Crystal	System	Method	Remark	Result
amorphous Ta2O5 with 4.7 OH per nm²	surface O atom (bonded to H and Ta, and to Ta of the adsorbate; level with the adsorbate-free surface's top heavy atom) beside the adsorbed product of the step O-H* + Ta(NMe2)5 → O-Ta(NMe2)4* + HNMe2, coverage 0.79 per nm²	PBEsol ΔSCF on r²SCAN+rVV10 geometries	its lab check passed, but had no case like this; one small patch, and a learned potential made the glass; the surface is metastable, as it has a lower form; the product may have lower forms	O 1s BE (vs. E_vac of the adsorbate-free surface, one-point calibration to experiment) 536.59 eV; O 1s core-level shift with respect to the substrate line 1.25 eV
hydroxylated bixbyite Y2O3(111) surface with 3.1 bridging OH groups per nm²	surface O atom (bonded to 3 Y, and to In of the adsorbate; 0.2 Å below the adsorbate-free surface's top heavy atom; one of 2 alike) beside the adsorbed product of the step O-H* + InMe3 → O-InMe2* + CH4, surface coverage 0.52 nm⁻²	r²SCAN ΔSCF on r²SCAN+rVV10 geometries	its lab check passed, but had no case like this; the product may have lower forms	O 1s BE (vs. E_vac of the adsorbate-free surface, one-point calibration to experiment) 533.15 eV; O 1s core-level shift with respect to the substrate line 0.26 eV; O 1s CLS in the initial-state approximation, relative to the substrate peak 0.30 eV; O 1s core-level shift from the substrate line (final-state part only) -0.04 eV
hydroxylated m-HfO2(-111) slab with 2.3 singly coordinated and 2.3 bridge-bonded OH groups per nm² of surface	surface O atom (bonded to 3 Hf, and to Al of the adsorbate; 1.1 Å below the adsorbate-free surface's top heavy atom) beside intact adsorbed AlMeCl2, surface coverage 0.76 nm⁻²	PBEsol ΔSCF on r²SCAN+rVV10 geometries	its lab check passed, but had no case like this; a bond of the surface opens	O 1s BE (vs. E_vac of the adsorbate-free surface, one-point calibration to experiment) 535.52 eV; O 1s core-level shift with respect to the substrate line 0.18 eV
GaAs (110) face with all top gallium sites singly occupied by OH and all top arsenic sites singly occupied by hydrogen	surface O atom (bonded to Ga, and to Al of the adsorbate; 0.1 Å below the adsorbate-free surface's top heavy atom) beside the adsorbed product of the step O-H* + AlMe3 → O-AlMe2* + CH4, surface coverage 0.74 nm⁻²	PBEsol ΔSCF on r²SCAN+rVV10 geometries	its lab check passed, but had no case like this; the surface is metastable, as it has a lower form; the product may have lower forms	O 1s BE (vs. E_vac of the adsorbate-free surface, one-point calibration to experiment) 534.00 eV
α-cristobalite SiO2(101) with 4.9 single silanols per nm²	surface O atom (bonded to H and Si, and to La of the adsorbate; level with the adsorbate-free surface's top heavy atom) beside the adsorbed product of the step O-La(C5H5)2* + O3 → O-La(C5H5)(C5H5O3)* (earlier: LaCp3 binds at O-H and loses Cp as CpH), coverage 0.61 per nm²	PBEsol ΔSCF on r²SCAN+rVV10 geometries	its lab check passed, but had no case like this; the product may have lower forms	O 1s BE (vs. E_vac of the adsorbate-free surface, one-point calibration to experiment) 539.02 eV; O 1s core-level shift with respect to the substrate line 1.08 eV
hydroxylated (0001) surface of α-Al2O3 with OH coverages of 5.1 nm⁻² (terminal) and 5.1 nm⁻² (bridging)	surface O atom (bonded to 3 Al; 2.4 Å below the adsorbate-free surface's top heavy atom) beside reacted HNMe2 (turned into C2H8N (with H from the slab, with no bond to the surface)), surface coverage 0.73 nm⁻²	HSE06 ΔSCF on r²SCAN+rVV10 geometries	other products may be lower	O 1s BE (vs. E_vac of the adsorbate-free surface, one-point calibration to experiment) 535.99 eV; O 1s core-level shift with respect to the substrate line -0.49 eV
Si0.5Ge0.5(100) with OH and H coadsorbed at the Si and Ge sites, respectively, of every dimer, on alternate sides of the row	surface O atom (bonded to H and Si, and to Hf of the adsorbate; level with the adsorbate-free surface's top heavy atom) beside intact adsorbed HfCl4, surface coverage 0.82 nm⁻²	r²SCAN ΔSCF on r²SCAN+rVV10 geometries	its lab check passed, but had no case like this; one random arrangement of the alloy	O 1s BE (vs. E_vac of the adsorbate-free surface, one-point calibration to experiment) 537.63 eV
amorphous Si3N4 with 4.3 F and 4.3 NH per nm²	O atom (in CO; bonded to C) of reacted CO (inserted into a surface Si-N bond), coverage 0.86 per nm²	PBEsol ΔSCF on r²SCAN+rVV10 geometries	its lab check passed, but had no case like this; one small patch, and a learned potential made the glass; the surface is metastable, as it has a lower form; other products may be lower	O 1s BE (vs. E_vac of the adsorbate-free surface, one-point calibration to experiment) 536.00 eV
pristine tungsten (110) substrate	O atom (in C11H10Co2O5; bonded to C, and to W of the surface; one of 2 alike) of the adsorbed product of the step CCTBA → CO* + C11H10Co2O5* (CCTBA dissociates at its Co-C bond), surface coverage 0.88 nm⁻²	RPBE ΔSCF on r²SCAN+rVV10 geometries	its lab check passed, but had no case like this; the product may have lower forms	O 1s BE (vs. E_F, one-point calibration to experiment) 530.82 eV
orthorhombic-phase Hf0.5Zr0.5O2 layer contacted on both sides by W(001), with oxygen added at 6.0 atoms nm⁻²	O atom (bonded to 2 W at 2.02 to 2.12 Å, 1 Zr at 2.17 Å and 1 La at 2.49 Å; bonded to the added La; 1.4 Å outside the electrode's outer plane that the polarization points towards) at La on Zr's site (2.7 Å into the orthorhombic Hf0.5Zr0.5O2 from the electrode's outer plane that the polarization points towards) in a stack	PBEsol ΔSCF on r²SCAN geometries	atoms' shifts narrowly missed their lab check; one small model of the interface; the stack has a lower, rebuilt form; includes a wider rearrangement of the stack; the oxide's binding energies are probably too high	Fermi-level-referenced O 1s binding energy (calibrated with one measured line) 530.79 eV
clean (110) surface of NiAl	O atom (bonded to W, and to Al of the surface) of intact adsorbed WOCl4, surface coverage 1.08 nm⁻²	RPBE ΔSCF on r²SCAN+rVV10 geometries	its lab check passed, but had no case like this; partly dissociated, with a bond stretched by over 18%	O 1s BE (vs. E_F, one-point calibration to experiment) 530.68 eV
bare Si(111), with adatoms and rest atoms (2×2)	O atom (bonded to H and C) of intact adsorbed acetic acid, coverage 0.65 per nm²	HSE06 ΔSCF on r²SCAN+rVV10 geometries	the real surface's full reconstruction is left out; at best metastable, as a reacted form is lower; a bond of the surface opens	O 1s BE (vs. E_vac of the adsorbate-free surface, one-point calibration to experiment) 537.65 eV